Compound	Space group	Case	Functional	Surface energy per unit area [J m⁻²]
BiCuOSe	P4/nmm	(201) surface	r²SCAN+rVV10	0.71
cubic TiWTc2	Fm-3m	(210) slab	DFT-r2SCAN	3.54